Calculated properties

[HSE06] near-interface V_Al in a pseudomorphic Al0.5Ga0.5N/GaN(0001) heterostructure, 4.1 Å into the Al0.5Ga0.5N from interface 1, the Ga face, (0001), of GaN against Al0.5Ga0.5N, at a site bonded to 4 N (remark: one site in one model; the defect moves or rebonds away from this site; not converged with the cell's size; this method missed its lab check): thermodynamic charge transition level ε(+3/0) referenced to the Al0.5Ga0.5N valence band maximum = 1.13 eV, energy from the +3/0 defect transition level up to the Al0.5Ga0.5N CBM = 3.01 eV